Calculated properties

Crystal & Space group & Case & Method & Remark & Result \\
\hline
zinc-blende SiGe & - & vacancy-H pair ($\mathrm{V_{Si}}$–$\mathrm{H_{i}}$), ordered compound, not a random alloy, M$_{tot}$(q = +1) = 0 μB, M$_{tot}$(q = 0) = 1 μB & HSE06 hybrid DFT & - & mass-weighted displacement ΔQ between charge states +1 and 0 2.64 amu^½ Å; largest atom displacement on changing charge state, +1/0 0.19 angstrom \\
decomposition of adsorbed SiH$_2$Cl$_2$ to adsorbed SiH$_2$Cl and adsorbed Cl on silicon-terminated C54 TiSi$_2$(111) with 15.4 preadsorbed fluorine atoms per square nanometer & - & slab cell with a surface area of 1.36 nm² & optB88-vdW//rev-vdW-DF2 & the same calculation in rev-vdW-DF2 missed its lab check on clean surfaces' barriers; the layer has a lower arrangement that the search missed; the surface itself rearranges; counts from the reactant's rearranged layer; may include a further rebuilding of the surface; it binds differently on the clean surface; the clean surface's value is doubtful & TS energy shift, covered minus clean surface, gas-referenced 1.41 eV \\
clean (111)A surface of GaAs with 2×2 reconstruction & - & neutral N atom on As's site, in-plane supercell area 1.66 nm² & r²SCAN+rVV10 & this method missed its lab check & layer-6-to-layer-2 fourfold-site segregation energy, negative if favourable 0.19 eV; energy of segregation from the sixth to the second atomic layer at a threefold site, negative when favourable -0.33 eV; fourth-layer segregation energy, referenced to the sixth layer, negative if favourable 0.15 eV \\
wurtzite AlN & P63mc & Ti on Al's site next to Zn on Al's site, charge +1, spin 1/2, about Cs symmetry, nucleus: Al with 4 N at 1.87 to 1.90 Å, 1.9 Å from the atom with the most spin, mean of 2 alike & PBEsol on HSE06 geometries & - & quadrupole coupling constant C$_Q$(²⁷Al) 4.11 MHz; Voronoi spin population of the atom 0.000 electrons \\
bare Ta(110) surface & - & C atom (in C2H4; bonded to 3 H and C) of reacted GaEt3 (split into C2H5Ga (on Ta), C2H5 (on Ta), C2H4 (on Ta) and H (on Ta)), coverage 0.81 × 10¹⁴ cm⁻² & r²SCAN on r²SCAN+rVV10 geometries & other products may be lower & C Bader charge (ground state) -0.06 e; q$_{Bader}$(C) with the core hole (hole charge included) -1.10 e; core-hole-induced increase in the adsorbate's Bader electron count (overestimates CT) 0.66 \\
wurtzite GaN co-doped with Ca (8.33% of cation sites) and Nb (4.17% of cation sites) & - & no applied stress, one SQS realization with cell contents Ga$_{42}$Ca$_4$Nb$_2$N$_{48}$ & r2SCAN meta-GGA & the same calculation in HSE06 missed its lab check & calculated band-gap energy (counting any defect levels) 1.94 eV \\
monoclinic zirconium(IV) oxide & - & Nb-vacancy pair ($\mathrm{Nb_{Zr}}$–$\mathrm{V_{O}}$), charge -2, spin 1/2, on the O site with 4 Zr at a mean 2.21 Å, about C1 symmetry, nucleus: Nb with 6 O at 2.07 to 2.36 Å, part of the defect and with the most spin & HSE06 hybrid DFT & transition-metal guests' couplings missed their lab check; the orbital term is left out, and may be large & anisotropic hyperfine constant b of ⁹³Nb (A∥ = a + 2b) -64.8 MHz \\
HCOOH(a) → COOH(a) + H(a) on Ru(10$\bar{1}$5) precovered with 2.2 trimethylenemethane/nm² & - & 1.35 nm² cell, tmm: trimethylenemethane & rev-vdW-DF2 & the layer has a lower arrangement that the search missed; the barrier may be too high, as the path starts above the reactants' lowest state; counts from the reactant's rearranged layer; the top may be too high, as its layer is in a higher form than the reactant's; the search may have missed a lower arrangement of the layer & r(C···H) of the scissile bond in the transition structure 1.34 angstrom; ν‡ (magnitude of the imaginary frequency, fixed slab) 127 cm-1; q$_{ads}$(TS), net Bader charge -0.51 e; ΔZPE‡ (forward) -0.10 eV \\
elemental silicon-I & - & Al-Se pair ($\mathrm{Al_{Si}}$–$\mathrm{Se_{Si}}$), 0 charge state, S = 1/2, near-C3v symmetry & HSE06 hybrid DFT & probably depends on the cell's size & N↑ − N↓ summed over all Al atoms 0.02 electrons; N↑ − N↓ summed over all Se atoms 0.04 electrons; N↑ − N↓ summed over all Si atoms 0.94 electrons \\
amorphous In-Ga oxide (In:Ga = 2:1) & - & O atom (bonded to 2 In and 1 Ga; 2.63 Å from the defect) at an O vacancy holding one H (charge +1; as H on metal; the missing O was bonded to 2 In and 2 Ga; nearest metals In at 1.9 Å, Ga at 2.0 Å, In at 2.1 Å, Ga at 2.9 Å and Ga at 3.6 Å) & LAK on r²SCAN geometries & such values missed their lab check; a learned potential made the glass; includes a lasting rearrangement of the glass & oxygen-17 quadrupolar coupling C_Q 4.69 MHz \\
the reaction HCOOH* → CHOH* + O* on Rh(111) precovered with 1.9 (Cp) per nm² & - & 1.57 nm² cell & harmonic transition-state theory on rev-vdW-DF2 & this method missed its lab check on clean surfaces' barriers & log10 k$_b$ (s⁻¹ per site, unit coverages) at 300 °C 6.0 \\
amorphous In-Ga-Zn-O (In:Ga:Zn = 3:1:2) & - & O atom (bonded to 1 In, 1 Ga and 2 Zn; 3.06 Å from the defect) at an O vacancy holding two H (charge +2; as one H on metal and a hydroxyl; the missing O was bonded to 1 In and 2 Zn; nearest metals Zn at 1.9 Å, Zn at 2.0 Å, In at 2.1 Å, In at 3.3 Å and Ga at 3.4 Å) & HSE06 on r²SCAN geometries & such values missed their lab check; a learned potential made the glass; the sign means little, as η is near 1 & oxygen-17 quadrupolar coupling C_Q -2.02 MHz \\
Al8SbAs7 & F-43m & Fe on Al's site, an ordered alloy, on the 16e site with 3 As + 1 Sb neighbours at a mean 2.49 Å & r2SCAN meta-GGA & - & Q$_{Bader}$(Fe), q = 0 0.78 e; Q$_{Bader}$(Fe), q = -1 0.68 e \\
the product complex of the gas-phase ligand exchange Ni(CH2CHCH2)Cp + Al(N(CH3)2)3 → Ni(N(CH3)2)Cp + Al(CH2CHCH2)(N(CH3)2)2 & - & singlet & ωB97X-D3(BJ) & - & separation of the aluminum and carbon atoms between which the reaction forms a bond 1.98 angstrom; Mayer bond order (MBO) of the Al–C bond created during the reaction 1.12 \\
cubic yttrium sesquioxide & Ia$\bar{3}$, cubic & Ca-Zr pair ($\mathrm{Ca_{Y}}$–$\mathrm{Zr_{Y}}$), charge -1, spin 1/2, on the Y site with 6 O at a mean 2.28 Å and the Y site with 6 O at a mean 2.28 Å, about C1 symmetry, nucleus: O with 1 Zr at 2.15 Å and 3 Y at 2.24 to 2.34 Å, 2.15 Å from the atom with the most spin & HSE06 hybrid DFT & - & ¹⁷O hyperfine coupling (A$_{xx}$ + A$_{yy}$ + A$_{zz}$)/3 -13.3 MHz; ¹⁷O anisotropic HFCC A$_{aniso}$ (A∥ = A$_{iso}$ + 2A_aniso) -5.10 MHz; ¹⁷O quadrupole coupling constant -0.99 MHz; quadrupole asymmetry parameter 0.21; Voronoi spin population of the atom 0.080 electrons; s-projected spin magnetization within the atom's PAW sphere 0.002 electrons \\
a-InGaO (In:Ga = 1:5) & - & In atom (with a share of the trapped electrons; neighbours O at 2.13, 2.20, 2.29 and 2.32 Å; nearest metal Ga at 2.86 Å; 1.69 Å from the defect) at an O vacancy (charge 0; the missing O was bonded to 1 In and 2 Ga; nearest metals Ga at 1.4 Å, In at 1.7 Å, Ga at 2.6 Å, Ga at 3.5 Å and Ga at 3.5 Å) & r²SCAN ΔSCF & not checked against measurements; a learned potential made the glass; includes a lasting rearrangement of the glass & In 3d BE shift vs. mean In BE of the defect-free film -0.66 eV \\
α-cristobalite SiO2(101) with 4.9 single silanols per nm² & - & reaction O-AlEt(OH)* + H2O → O-Al(OH)2* + C2H6 (co-reactant's ligand exchange; following O-H* + AlEt3 → O-AlEt2* + C2H6 and then O-AlEt2* + H2O → O-AlEt(OH)* + C2H6; the grafted Al is bonded to one O and one OH of the surface), 1.63 nm² cell & transition-state theory on RPBE//r²SCAN+rVV10 & r2SCAN+rVV10 missed its lab check on barriers & common logarithm of the reaction rate in s⁻¹ per open site under 1 Torr of reactant gas at 200 °C -4.6; common logarithm of the reaction rate in s⁻¹ per open site under 1 Torr of reactant gas at 300 °C -3.5; common logarithm of the reaction rate in s⁻¹ per open site under 1 Torr of reactant gas at 400 °C -2.7; log10 k for the surface reaction of the adsorbed reactant (k in s⁻¹, 100 °C) -5.3; log10 k for the surface reaction of the adsorbed reactant (k in s⁻¹, 200 °C) -1.5; log10 k for the surface reaction of the adsorbed reactant (k in s⁻¹, 300 °C) 0.9 \\
amorphous In-Zn oxide (In:Zn = 2:1) & - & O atom (bonded to 1 In and 3 Zn; 2.49 Å from the defect) at interstitial H (charge -1; as a hydroxyl; nearest metals Zn at 2.4 Å, Zn at 2.5 Å, Zn at 2.5 Å, Zn at 2.6 Å and In at 3.0 Å) & LAK on r²SCAN geometries & such values missed their lab check; a learned potential made the glass; it may ionize in a larger cell; metals trap two of the electrons, and in HSE06 such forms are almost never as stable as charge +1; the sign means little, as η is near 1 & oxygen-17 quadrupolar coupling C_Q 2.57 MHz \\
Ruddlesden-Popper Sr5Ti4O13 with 2 Zr for Ti in 2 formula units & - & lowest arrangement found, stress-free, space group Cc, the ideal Ruddlesden-Popper cell's axes a ≤ b & DFT-LDA & the same calculation in r2SCAN+rVV10 missed its lab check; the cell is polar, so this may be a frozen ferroelectric's response & frequency of the soft mode polarized along a 89 cm-1; soft phonon frequency for polarization along b 89 cm-1; c-axis soft-mode frequency 232 cm-1; Δε$_{soft}$/ε$_{ion}$ along a 0.15; soft-mode fraction of the ionic dielectric constant along b 0.15; soft-mode share of the c-axis lattice permittivity 0.29 \\
reaction Mo((CH3)3CN)2Cl2* + Si* → Mo((CH3)3CN)2Cl* + SiCl* on Mo(110) precovered with 11.4 Si per nm² & - & slab cell with a surface area of 1.75 nm² & rev-vdW-DF2 & this method missed its lab check on clean surfaces' barriers; the surface itself rearranges; the clean surface's cell may differ in width & TS energy shift, covered minus clean surface, gas-referenced 2.78 eV \\
SrZrO$_3$ perovskite with 1 Mg on Zr sites and 1 oxygen vacancy per 8 f.u. & - & most favorable arrangement found, cell and ions relaxed, space group P1, referred to pseudo-cubic axes a ≤ b ≤ c & r²SCAN+rVV10 & not checked against measurements & a-axis length 4.085 angstrom; b 4.087 angstrom; unit-cell edge length c 4.093 angstrom; formula-unit volume 68.33 Å3; mean interoctahedral B–X–B bond angle 156.6 deg; maximum deviation of the cell angles from 90° 0.2 deg \\
ferroelectric orthorhombic hafnium(IV) oxide & - & Si-Ti pair ($\mathrm{Si_{Hf}}$–$\mathrm{Ti_{Hf}}$), charge -3, spin 3/2, about C1 symmetry, nucleus: O with 3 Hf at 2.08 to 2.14 Å, 5.76 Å from the atom with the most spin & HSE06 hybrid DFT & a state with opposed spins is lower; the ground state is unsure; the electron may be partly the host's own & ¹⁷O principal hyperfine coupling constant (smallest in magnitude) -13.4 MHz; intermediate-magnitude principal value of the ¹⁷O hyperfine tensor -13.4 MHz; largest-magnitude principal value of the ¹⁷O hyperfine tensor -17.7 MHz; core correction A$_{1c}$ to the ¹⁷O Fermi-contact hyperfine coupling 0.85 MHz \\
a free-standing (001) film of 6 cation layers cut from α-PbO2-type (Pbcn) GeO2 & - & indexed on a 4.3 × 5.3 × 4.8 Å cell, bare & one-shot HSE06 on r²SCAN+rVV10 orbitals and geometries & not checked against measurements; the k-mesh can miss a band edge & E$_{ea}$ relative to the bulk conduction-band edge (mean of both sides) 5.98 eV \\
gas-phase insertion Si(CH3)3(N(CH3)2) + SiHCl → CH3N(CH3)Si(CH3)2SiHClCH3 & - & - & ωB97X-D3(BJ) & - & Δ$_r$S(298 K, 1 bar) -168.7 J/(mol K); zero-point energy difference (products minus reactants) 11.1 kJ mol⁻¹ \\
pristine W(110) & - & band of the rock of CH3 bonded to Si (mixed with the rock of CH3 bonded to Si and W; the higher in wavenumber of 2 such; one mode per cell) at the reacting site after the step SiMe3(NMe2) → SiMe3* + NMe2*, 1.1 nm² per periodic cell & r²SCAN+rVV10 & the product may have lower forms & share of the assigned vibration in the band 61 % \\
α-aluminum(III) oxide & R$\bar{3}$c, rhombohedral & La-Si pair ($\mathrm{La_{Al}}$–$\mathrm{Si_{Al}}$), charge 0, spin 1/2, about C1 symmetry, nucleus: Si with 3 O at 1.69 to 1.72 Å, part of the defect and with the most spin & DD-PBE0 on HSE06 geometries & this charge is never the stable one & Voronoi spin population of the atom 0.511 electrons \\
bixbyite diindium trioxide & Ia$\bar{3}$, cubic & Ru on the In site, charge +1, spin 1, on the In site with 6 O at a mean 2.18 Å, about Ci symmetry, nucleus: In with 6 O at 2.12 to 2.29 Å, 3.34 Å from the atom with the most spin, mean of 2 alike & DD-PBE0 on HSE06 geometries & the isotropic part lacks core polarization & isotropic part of the ¹¹⁵In hyperfine interaction 72.7 MHz; axial hyperfine parameter b for indium-115 (with A∥ = a + 2b) 3.13 MHz \\
NH$_2$/NH-terminated β-Si$_3$N$_4$(0001) (6.0 NH$_2$/nm², 6.0 NH/nm²) & - & etch step (*N)2GeF2 + HF(g) + H2O(g) → (*N)GeF3···*NH + H2O(g) (HF adding across the Ge-N back bond, with H2O as the proton's relay; once the site has reacted with 1 HF; Ge in place of the reacting Si atom; the site also has a dative bond to *NH2), A$_{cell}$ = 1.50 nm² & HSE06-D3(BJ)//r²SCAN+rVV10 & r2SCAN+rVV10 missed its lab check on barriers; a higher saddle may lie on the way & E(TS) − E(adsorbed reactants) 1.17 eV \\
Fd-3m Ge with [O_Ge] = 1.4×10²¹ cm⁻³ (3.12% of lattice sites) & - & periodic array of neutral dopants, at the undoped r2SCAN lattice, site symmetry mm2, no spin-orbit coupling, conduction band edge taken at L & HSE06 on r²SCAN geometries & not checked against measurements; the host is distorted throughout the cell; another form is close in energy, and other methods may prefer it; its carriers are neither clearly free nor bound; the valence band edge is ill-defined & calculated in-gap impurity band centroid above the valence band edge 0.37 eV; calculated minimum energy E$_{min}$ of the impurity-derived gap states (vs. VBM) 0.18 eV; calculated highest energy of the in-gap dopant band relative to the VB edge 0.84 eV; electron occupancy of the impurity band in the bandgap 0.0 %; percentage oxygen character of the dopant-induced band in the gap 3 %; total projected weight of the in-gap impurity states on O's neighbors 40 % \\
wurtzite GaN & P63mc & F on N's site next to Ge on Ga's site, net spin 1 μB at charge +2 and 0 μB at charge +1 & r2SCAN meta-GGA & one charge is never the lowest (negative U); the pair isn't bound at some charges; such values missed their lab check & emission linewidth at 0 K for electron capture by the +2 charge state 0.43 eV \\
amorphous InGaZnO4 of low density (4.75 g/cm³) & - & In atom (with a share of the trapped electrons; neighbours O at 2.11, 2.15, 2.15 and 2.17 Å; nearest metal Ga at 3.03 Å; 2.01 Å from the defect) at an O vacancy (charge 0; the missing O was bonded to 2 In and 1 Ga; nearest metals Ga at 1.4 Å, In at 2.0 Å, In at 2.0 Å, Ga at 3.1 Å and Zn at 3.1 Å) & r²SCAN ΔSCF & not checked against measurements; a learned potential made the glass & In 3d BE shift vs. mean In BE of the defect-free film -0.60 eV \\
Ga-site vacancy close to the interface of SiO$_2$ on the polar Al$_{0.25}$Ga$_{0.75}$N faces & - & site 5.8 Å inside Al$_{0.25}$Ga$_{0.75}$N from interface 1, where the metal face (0001) of Al$_{0.25}$Ga$_{0.75}$N meets SiO$_2$, with 4 N nearest neighbours & TASK & one site in one model; not converged with the cell's size; an unsure charge correction; a broken-symmetry spin state; the same calculation in HSE06 missed its lab check & U_eff = E(q+1) + E(q−1) − 2E(q) at q = -1 0.72 eV \\